Within rVV10, a neutral Se-on-Te antisite (site 4 of 4) in trigonal In8Te4Se3S (space group P3m1) (48 atoms per supercell) is found to have a mean outward shift of the defect site's first shell of neighbours of -0.104 Å and a largest shift of a host atom of 0.104 Å.